r2SCAN+U+rVV10 gives monoclinic RbAgFeCl5 [C2/c, no. 15] a me*[010] of 24 mₑ and an electron effective mass in a direction tilted 10 degrees from the perpendicular to the ab plane of 28 mₑ.